First-principles data

When the reaction O-H* + HfCl4 → O-HfCl3* + HCl (first ligand exchange) on hydroxylated α-Al2O3(1-102), with 4.1 terminal OH and 4.1 bridging OH per nm² (in-plane supercell area 1.22 nm²) is calculated with transition-state theory on HSE06-D3(BJ)//r²SCAN+rVV10 (remark: r2SCAN+rVV10 missed its lab check on barriers; the products lie above the transition state), the lg(k/s⁻¹), intermediate → TS, at 100 °C is -8.5, the lg(k/s⁻¹), intermediate → TS, at 200 °C is -3.7, the lg(k/s⁻¹), intermediate → TS, at 300 °C is -0.6 and the lg(k/s⁻¹), intermediate → TS, at 400 °C is 1.5.
When the reaction H* + H* → H2(g) (recombinative desorption) at neighbouring atoms of two dimers in one row (Si-H and Si-H) on Si0.25Ge0.75(001)-(2×1) at the Si in-plane lattice parameter (ε = −3.0%), otherwise clean (in-plane supercell area 2.36 nm²) is calculated with transition-state theory on RPBE//r²SCAN+rVV10 (remark: r2SCAN+rVV10 missed its lab check on barriers; a state with two lone dangling bonds may have a lower, spin-polarized form; one random arrangement of the alloy), the common logarithm of the reaction rate constant over the barrier (s⁻¹) at T = 300 °C is -1.6, the common logarithm of the reaction rate constant over the barrier (s⁻¹) at T = 400 °C is 0.6 and the common logarithm of the reaction rate constant over the barrier (s⁻¹) at T = 500 °C is 2.3.
We ran transition-state theory on ωB97M-V//r²SCAN+rVV10 on the ligand transfer F* + Al(CH3)3 → CH3* + AlF(CH3)2, which hands CH3 to the added Zr atom (originally bonded to 6 F) on β-ZrF4(100) with one added ZrF4 unit (1.54 nm² slab cell) (remark: r2SCAN+rVV10 missed its lab check on barriers; a lower path may exist; the products lie above the transition state) and found that its log10 of the kinetic constant in s⁻¹ for the adsorbed molecule passing over the barrier at 150 °C is 6.6, its log10 of the kinetic constant in s⁻¹ for the adsorbed molecule passing over the barrier at 250 °C is 7.8 and its log10 of the kinetic constant in s⁻¹ for the adsorbed molecule passing over the barrier at 350 °C is 8.6.
When the reaction CH3* + H* → CH2* + H2(g) (elimination from an adsorbed fragment; the group's H leaves with the other site's H, and its C atom bonds to that site) at two neighbouring top atoms (Si-CH3 and Si-H) on (0001)-oriented 4H-SiC with an otherwise H-saturated surface (A_cell = 0.98 nm²) is calculated with transition-state theory on HSE06-D3(BJ)//r²SCAN+rVV10 with a CCSD(T) cluster correction (remark: not checked against measurements), the decadic logarithm of the unimolecular rate constant in s⁻¹ for barrier crossing at 1100 °C is -1.3, the decadic logarithm of the unimolecular rate constant in s⁻¹ for barrier crossing at 1350 °C is 0.9 and the decadic logarithm of the unimolecular rate constant in s⁻¹ for barrier crossing at 1600 °C is 2.6.
We ran transition-state theory on r²SCAN+rVV10 on the reaction C2H5* + H* → C2H6(g) (recombinative desorption) at two neighbouring top atoms (Ga-C2H5 and Ga-H) on otherwise H-covered GaN(0001) (H on three top atoms in four, 1.05 nm² cell) (remark: this method missed its lab check on barriers) and found that its common logarithm of the reaction rate constant over the barrier (s⁻¹) at T = 700 °C is 1.0, its common logarithm of the reaction rate constant over the barrier (s⁻¹) at T = 900 °C is 3.1 and its common logarithm of the reaction rate constant over the barrier (s⁻¹) at T = 1100 °C is 4.6.
We ran transition-state theory on HSE06-D3(BJ)//r²SCAN+rVV10 on the reaction N-H* + MoO2Cl2 → N-MoO2Cl* + HCl (first ligand exchange) on AlN(10-10), with one NH2 on each top Al and one H on each top N (0.93 nm² cell) (remark: r2SCAN+rVV10 missed its lab check on barriers; a lower path may exist; the products lie above the transition state) and found that its log10[k(100 °C)/s⁻¹], starting from the adsorbed state is 5.9, its log10[k(200 °C)/s⁻¹], starting from the adsorbed state is 7.4, its log10[k(300 °C)/s⁻¹], starting from the adsorbed state is 8.4 and its log10[k(400 °C)/s⁻¹], starting from the adsorbed state is 9.1.
When the reaction Si2H6(g) → Si2H5* + H* (dissociative adsorption; Si2H5 goes to the Ge atom and H to the Si atom) at the two atoms of one dimer (bare Si and bare Ge) on clean Si0.75Ge0.25(001)-(2×1) strained to Si (−1.0%) (in-plane supercell area 2.36 nm²) is calculated with transition-state theory on r²SCAN+rVV10 (remark: this method missed its lab check on barriers; one random arrangement of the alloy), the log10[k(800 °C)/s⁻¹], starting from the adsorbed state is 10.4 and the log10[k(1000 °C)/s⁻¹], starting from the adsorbed state is 10.6.
When the reaction Br* + H* → HBr (ligand's removal by adsorbed hydrogen; following HBr → Br* + H*) on clean Ir(111) (in-plane supercell area 1.02 nm²) is calculated with transition-state theory on RPBE//r²SCAN+rVV10 (remark: not checked against measurements; the products lie above the transition state), the common logarithm of the reaction rate constant over the barrier (s⁻¹) at T = 100 °C is -2.3, the common logarithm of the reaction rate constant over the barrier (s⁻¹) at T = 200 °C is 1.1, the common logarithm of the reaction rate constant over the barrier (s⁻¹) at T = 300 °C is 3.3 and the common logarithm of the reaction rate constant over the barrier (s⁻¹) at T = 400 °C is 4.8.
We ran transition-state theory on r²SCAN+rVV10 on the reaction C2H4(g) → C2H4* (addition to dangling bonds; one C atom bonds to each site) at neighbouring atoms of two dimers in one row (bare Ge and bare Ge) on clean Si(001)-(2×1) surface (in-plane supercell area 2.36 nm²) (remark: this method missed its lab check on barriers; a state with two lone dangling bonds may have a lower, spin-polarized form) and found that its log10[k(800 °C)/s⁻¹], starting from the adsorbed state is 11.3 and its log10[k(1000 °C)/s⁻¹], starting from the adsorbed state is 11.5.
When the etch step (*O)3SiH + HF(g) + H2O(g) → (*O)3SiF + H2(g) + H2O(g) (HF replacing H, with H2O as the proton's relay) on α-cristobalite SiO2(101) with 4.9 single silanols per nm² (1.63 nm² cell) is calculated with transition-state theory on RPBE//r²SCAN+rVV10 (remark: r2SCAN+rVV10 missed its lab check on barriers), the log base 10 of the per-second reaction rate constant of the adsorbed species at 25 °C is -16.8, the log base 10 of the per-second reaction rate constant of the adsorbed species at 250 °C is -4.7 and the log base 10 of the per-second reaction rate constant of the adsorbed species at 600 °C is 1.6.
We ran transition-state theory on ωB97M-V//r²SCAN+rVV10 on the reaction O-H* + O-AlMeCl* → (O)2AlCl* + CH4 (later ligand exchange; following O-H* + AlMe2Cl → O-AlMeCl* + CH4; the grafted Al is bonded to one O and one OH of the surface) on amorphous InGaZnO4 with 6.9 OH/nm² (in-plane supercell area 1.16 nm²) (remark: r2SCAN+rVV10 missed its lab check on barriers; one patch of a glass that a learned potential made) and found that its common logarithm of the reaction rate constant over the barrier (s⁻¹) at T = 100 °C is -4.8, its common logarithm of the reaction rate constant over the barrier (s⁻¹) at T = 200 °C is -1.0, its common logarithm of the reaction rate constant over the barrier (s⁻¹) at T = 300 °C is 1.6 and its common logarithm of the reaction rate constant over the barrier (s⁻¹) at T = 400 °C is 3.4.
When the reaction Si3H8(g) + H* → SiH3* + Si2H6(g) (exchange with a surface group; the molecule's Si atom gives one of its own H atoms to the leaving group, and takes the surface's) at a surface Si atom at a step's edge on hydrogen-terminated Si(001)-2×1 surface with SB steps in the non-rebonded configuration (in-plane supercell area 4.73 nm²) is calculated with transition-state theory on rev-vdW-DF2//r²SCAN+rVV10 (remark: not checked against measurements), the log10[k(800 °C)/s⁻¹], starting from the adsorbed state is 5.5 and the log10[k(1000 °C)/s⁻¹], starting from the adsorbed state is 6.6.
When the etch step (*Ge)2(*GeCl)GeCl + H2O(g) + H2O(g) → (*Ge)2(*GeCl)Ge(OH) + HCl(g) + H2O(g) (H2O replacing Cl, with a second H2O as the proton's relay) on Cl/Ge(100)-(2×1) with Cl-Ge-Ge-Cl dimers (A_cell = 1.28 nm²) is calculated with transition-state theory on rev-vdW-DF2//r²SCAN+rVV10 (remark: r2SCAN+rVV10 missed its lab check on barriers; a higher saddle may lie on the way; a lower path may exist; the products lie above the transition state; the saddle may be that of another motion), the log base 10 of the per-second reaction rate constant of the adsorbed species at 25 °C is -2.6, the log base 10 of the per-second reaction rate constant of the adsorbed species at 250 °C is 3.3 and the log base 10 of the per-second reaction rate constant of the adsorbed species at 600 °C is 6.4.
When the etch step *NbCl2 + *Cl → NbCl3(g) (the Nb is an adatom, and takes Cl from the terrace) on Nb(110) with a terrace Cl coverage of 4.9 nm⁻² (1.23 nm² slab cell) is calculated with transition-state theory on RPBE//r²SCAN+rVV10 (remark: not checked against measurements; the products lie above the transition state; the saddle may be that of another motion), the log10(k [s⁻¹]) of the activated step at 25 °C is 4.7, the log10(k [s⁻¹]) of the activated step at 250 °C is 8.2 and the log10(k [s⁻¹]) of the activated step at 600 °C is 10.0.
When the etch step *WO2Cl + *Cl → WO2Cl2(g) (the W is an adatom, and takes Cl from the terrace) on W(110) with 0.9 Cl per nm² on its terrace (1.13 nm² cell) is calculated with transition-state theory on RPBE//r²SCAN+rVV10 (remark: not checked against measurements; a higher saddle may lie on the way; the products lie above the transition state), the log10 of the rate coefficient in s⁻¹ for crossing the activation barrier from an intermediate, 25 °C is -3.9, the log10 of the rate coefficient in s⁻¹ for crossing the activation barrier from an intermediate, 250 °C is 3.3 and the log10 of the rate coefficient in s⁻¹ for crossing the activation barrier from an intermediate, 600 °C is 7.1.
We ran transition-state theory on r²SCAN+rVV10 on the ligand transfer F* + Hhfac → hfac* + HF, which hands hfac to a top In atom (originally bonded to 6 F) on InF3(01-12) surface (1.17 nm² slab cell) (remark: this method missed its lab check on barriers; the products lie above the transition state) and found that its log10 of the kinetic constant in s⁻¹ for the adsorbed molecule passing over the barrier at 150 °C is 7.5, its log10 of the kinetic constant in s⁻¹ for the adsorbed molecule passing over the barrier at 250 °C is 8.6 and its log10 of the kinetic constant in s⁻¹ for the adsorbed molecule passing over the barrier at 350 °C is 9.4.
When the reaction (O)2GaMe* + H2O → (O)2Ga(OH)* + CH4 (co-reactant's ligand exchange; following O-H* + GaMe3 → O-GaMe2* + CH4 and then O-H* + O-GaMe2* → (O)2GaMe* + CH4; the grafted Ga is bonded to two O and two OH of the surface) on (010)-oriented β-Ga2O3 with a hydroxylated surface, 5.8 terminal and 5.8 bridge-bonded OH per nm² (in-plane supercell area 1.37 nm²) is calculated with transition-state theory on rev-vdW-DF2//r²SCAN+rVV10 (remark: r2SCAN+rVV10 missed its lab check on barriers; a higher saddle may lie on the way; a lower path may exist; the barrier may be largely the molecule's release from another site), the log10[k(400 °C)/s⁻¹], starting from the adsorbed state is 2.4.
When the reaction C (second layer) + Ge (top layer) → C (top layer) + Ge (second layer) (direct exchange between the top two layers; the two bonded atoms swap places directly, with no adatom or vacancy to help) on clean Ge(001)-(2×1) surface (in-plane supercell area 2.56 nm²) is calculated with transition-state theory on rev-vdW-DF2//r²SCAN+rVV10 (remark: not checked against measurements), the common logarithm of the reaction rate constant over the barrier (s⁻¹) at T = 300 °C is -2.1, the common logarithm of the reaction rate constant over the barrier (s⁻¹) at T = 400 °C is 0.2 and the common logarithm of the reaction rate constant over the barrier (s⁻¹) at T = 500 °C is 1.9.
When the reaction Mg (adatom) + Ga (top layer) → Mg (top layer) + Ga (adatom) (an adatom's exchange into the top layer) on clean GaN(10-10) surface (in-plane supercell area 1.32 nm²) is calculated with transition-state theory on RPBE//r²SCAN+rVV10 (remark: not checked against measurements), the common logarithm of the reaction rate constant over the barrier (s⁻¹) at T = 700 °C is 9.4, the common logarithm of the reaction rate constant over the barrier (s⁻¹) at T = 900 °C is 10.0 and the common logarithm of the reaction rate constant over the barrier (s⁻¹) at T = 1100 °C is 10.4.
We ran transition-state theory on r²SCAN+rVV10 on the reaction O-H* + MoF6 → O-MoF5* + HF (first ligand exchange) on hydroxylated monoclinic HfO2(-111) surface with terminal and bridging OH densities of 2.3 and 2.3 nm⁻², respectively (in-plane supercell area 1.31 nm²) (remark: this method missed its lab check on barriers; other bonds change too) and found that its log10[k(100 °C)/s⁻¹], starting from the adsorbed state is 2.3, its log10[k(200 °C)/s⁻¹], starting from the adsorbed state is 4.7, its log10[k(300 °C)/s⁻¹], starting from the adsorbed state is 6.2 and its log10[k(400 °C)/s⁻¹], starting from the adsorbed state is 7.3.
When the reaction N-WF5* + NH3 → N-WF4(NH2)* + HF (co-reactant's ligand exchange; following N-H* + WF6 → N-WF5* + HF; the grafted W is bonded to one N of the surface; one surface proton has also moved) on β-Si3N4(0001) substrate with reactive-site densities of 6.0 NH2/nm² and 6.0 NH/nm² (in-plane supercell area 1.50 nm²) is calculated with transition-state theory on rev-vdW-DF2//r²SCAN+rVV10 (remark: r2SCAN+rVV10 missed its lab check on barriers; the products lie above the transition state), the log10[k(300 °C)/s⁻¹], starting from the adsorbed state is 4.1 and the log10[k(400 °C)/s⁻¹], starting from the adsorbed state is 5.0.
When the ligand transfer O* + SF4 → O-SF3* + F*, which hands F to a top Mg atom (originally bonded to 5 O) on bare MgO(100) (1.41 nm² cell) is calculated with transition-state theory on RPBE//r²SCAN+rVV10 (remark: not checked against measurements), the log10 of the kinetic constant in s⁻¹ for the adsorbed molecule passing over the barrier at 150 °C is 6.6, the log10 of the kinetic constant in s⁻¹ for the adsorbed molecule passing over the barrier at 250 °C is 7.9 and the log10 of the kinetic constant in s⁻¹ for the adsorbed molecule passing over the barrier at 350 °C is 8.7.
We ran transition-state theory on rev-vdW-DF2//r²SCAN+rVV10 on the etch step *In + *PH + HF(g) + NH3(g) → *In-F + *PH-H + NH3(g) (HF splitting its H-F bond over In and PH, with NH3 as the proton's relay) on InP(100)-(2×2), ending in P dimers with one H each (1.39 nm² slab cell) (remark: not checked against measurements) and found that its log10 of the kinetic constant in s⁻¹ for the adsorbed molecule passing over the barrier at 25 °C is 0.9, its log10 of the kinetic constant in s⁻¹ for the adsorbed molecule passing over the barrier at 250 °C is 5.8 and its log10 of the kinetic constant in s⁻¹ for the adsorbed molecule passing over the barrier at 600 °C is 8.4.
We ran transition-state theory on ωB97M-V//r²SCAN+rVV10 on the ligand transfer O* + SOCl2 → O-SOCl* + Cl*, which hands Cl to a top Sn atom (originally bonded to 5 O) on bare rutile-phase SnO2(110) slab (1.29 nm² slab cell) (remark: not checked against measurements; a barrierless path may exist; a lower path may exist; sensitive to the slab's thickness) and found that its log10 of the kinetic constant in s⁻¹ for the adsorbed molecule passing over the barrier at 150 °C is 10.9, its log10 of the kinetic constant in s⁻¹ for the adsorbed molecule passing over the barrier at 250 °C is 11.2 and its log10 of the kinetic constant in s⁻¹ for the adsorbed molecule passing over the barrier at 350 °C is 11.4.
When the etch step *CoF + *F → CoF2(g) (the Co is an adatom, and takes F from the terrace) on Co(0001) with a terrace F coverage of 4.8 nm⁻² (0.84 nm² slab cell) is calculated with transition-state theory on rev-vdW-DF2//r²SCAN+rVV10 (remark: not checked against measurements; the products lie above the transition state), the log10 of the rate constant of crossing the barrier in s⁻¹ from the start of the path, 25 °C is 8.6, the log10 of the rate constant of crossing the barrier in s⁻¹ from the start of the path, 250 °C is 10.6 and the log10 of the rate constant of crossing the barrier in s⁻¹ from the start of the path, 600 °C is 11.7.
When the reaction H* + H* → H2(g) (recombinative desorption) at two bonded surface atoms (Ga-H and N-H) on otherwise clean In0.25Ga0.75N(10-10) (1.39 nm² cell) is calculated with transition-state theory on rev-vdW-DF2//r²SCAN+rVV10 (remark: r2SCAN+rVV10 missed its lab check on barriers; one random arrangement of the alloy), the common logarithm of the reaction rate constant over the barrier (s⁻¹) at T = 700 °C is 1.9, the common logarithm of the reaction rate constant over the barrier (s⁻¹) at T = 900 °C is 3.9 and the common logarithm of the reaction rate constant over the barrier (s⁻¹) at T = 1100 °C is 5.3.
We ran transition-state theory on HSE06-D3(BJ)//r²SCAN+rVV10 on the reaction H* + H* → H2(g) (recombinative desorption) at an adatom and the nearest rest atom (N-H and In-H) on N-adatom 2×2 surface of InN(0001), covered with H (in-plane supercell area 1.30 nm²) (remark: r2SCAN+rVV10 missed its lab check on barriers) and found that its common logarithm of the reaction rate constant over the barrier (s⁻¹) at T = 400 °C is -7.8, its common logarithm of the reaction rate constant over the barrier (s⁻¹) at T = 550 °C is -3.9 and its common logarithm of the reaction rate constant over the barrier (s⁻¹) at T = 700 °C is -1.2.
We ran transition-state theory on r²SCAN+rVV10 on the reaction HfCl4 → HfCl3* + Cl* (dissociative adsorption) on clean Cu(111) (in-plane supercell area 0.88 nm²) (remark: this method missed its lab check on barriers) and found that its log10[k(100 °C)/s⁻¹], starting from the adsorbed state is 11.2, its log10[k(200 °C)/s⁻¹], starting from the adsorbed state is 11.6, its log10[k(300 °C)/s⁻¹], starting from the adsorbed state is 11.8 and its log10[k(400 °C)/s⁻¹], starting from the adsorbed state is 12.0.
We ran transition-state theory on rev-vdW-DF2//r²SCAN+rVV10 on the reaction H* + H* → H2(g) (recombinative desorption) at neighbouring atoms of two dimers in one row (Si-H and Sn-H) on H-terminated Si(001)-(2×1) (in-plane supercell area 2.36 nm²) (remark: r2SCAN+rVV10 missed its lab check on barriers) and found that its common logarithm of the reaction rate constant over the barrier (s⁻¹) at T = 400 °C is 3.6, its common logarithm of the reaction rate constant over the barrier (s⁻¹) at T = 600 °C is 5.9, its common logarithm of the reaction rate constant over the barrier (s⁻¹) at T = 800 °C is 7.4 and its common logarithm of the reaction rate constant over the barrier (s⁻¹) at T = 1000 °C is 8.4.
When the etch step (*NH)2(*O)SiF + HF(g) + H2O(g) → (*NH)(*O)SiF2 + *NH2 + H2O(g) (HF breaking the Si-N back bond, with H2O as the proton's relay) on amorphous Si2N2O surface with 1.7 NH2/nm², 3.4 OH/nm² and 3.4 NH/nm² (at the Si initially coordinated to one F (1.59 Å), one O (1.64 Å) and two N (1.69, 1.71 Å), cleavage of its 1.71 Å bond, 1.18 nm² surface cell) is calculated with transition-state theory on r²SCAN+rVV10 (remark: this method missed its lab check on barriers; its edge-sharing tetrahedra may be unusually reactive; one patch of a glass that a learned potential made; one site of one small amorphous model; the surface is metastable, as it has a lower form), the log base 10 of the per-second reaction rate constant of the adsorbed species at 25 °C is -0.9, the log base 10 of the per-second reaction rate constant of the adsorbed species at 250 °C is 4.3 and the log base 10 of the per-second reaction rate constant of the adsorbed species at 600 °C is 7.0.